## Np1 O6 U2 [P3̄m1, trigonal]
r2SCAN+U results
U magnetic moment: 1.70 Bohr magnetons
Np magnetic moment: 2.72 Bohr magnetons

## Ag1 Ce3 Ge1 S7 [P6₃, hexagonal]
r2SCAN meta-GGA results
Ce magnetic moment: 0.99 Bohr magnetons

## Cr3 Fe1 Ta2 [R3̄m, rhombohedral]
r2SCAN meta-GGA results
Ta magnetic moment: -0.07 Bohr magnetons
Cr magnetic moment: 0.42 Bohr magnetons
Fe magnetic moment: 2.40 Bohr magnetons

## Ag2 Cl6 Cr1 Na1 [P2₁/c, monoclinic]
r2SCAN+U results
Cr magnetic moment: 2.75 Bohr magnetons

## Cr5 Mo1 V4 [P4/mmm, tetragonal]
r2SCAN meta-GGA results
Mo magnetic moment: -0.62 Bohr magnetons

## Cu1 F6 Ru1 [P1̄, triclinic]
r2SCAN meta-GGA results
Cu magnetic moment: 0.73 Bohr magnetons
Ru magnetic moment: 1.19 Bohr magnetons

## C₄₀H₂₄F₄N₂O₈Ru₂ [P1̄, triclinic]
r2SCAN+rVV10 results
Ru magnetic moment: 0.79 Bohr magnetons

## In1 P1 Sr4 [P4/mmm, tetragonal]
r2SCAN meta-GGA results
In magnetic moment: -0.11 Bohr magnetons

## Co1 Rh1 Sn1 Zr1 [F4̄3m, cubic]
r2SCAN meta-GGA results
Co magnetic moment: 1.68 Bohr magnetons
Rh magnetic moment: 0.39 Bohr magnetons
Sn magnetic moment: 0.03 Bohr magnetons

## In1 Ni4 Se8 [F4̄3m, cubic]
r2SCAN meta-GGA results
Ni magnetic moment: 0.66 Bohr magnetons

## Pd6 V1 W1 [P6̄m2, hexagonal]
r2SCAN meta-GGA results
V magnetic moment: 1.80 Bohr magnetons
W magnetic moment: -0.25 Bohr magnetons

## Pu2N2F [C2/m]
r2SCAN meta-GGA results
Pu magnetic moment: 3.95 Bohr magnetons
N magnetic moment: -0.20 Bohr magnetons
F magnetic moment: 0.03 Bohr magnetons

## Fe1 Pd2 Rh5 [I4/mmm, tetragonal]
r2SCAN meta-GGA results
Fe magnetic moment: 3.40 Bohr magnetons
Pd magnetic moment: 0.21 Bohr magnetons

## Ag1 Pu1 S3 Tl1 [Cmcm, orthorhombic]
r2SCAN meta-GGA results
Ag magnetic moment: -0.04 Bohr magnetons
Pu magnetic moment: 4.11 Bohr magnetons

## Cr1 Cu1 S4 Tl2 [Fddd, orthorhombic]
r2SCAN meta-GGA results
Cu magnetic moment: -0.07 Bohr magnetons
Cr magnetic moment: 1.24 Bohr magnetons
S magnetic moment: -0.06 Bohr magnetons

## Mn2 Pu1 Se6 Tl3 [C2/m, monoclinic]
r2SCAN+rVV10 results
Mn magnetic moment: 4.15 Bohr magnetons
Pu magnetic moment: 4.44 Bohr magnetons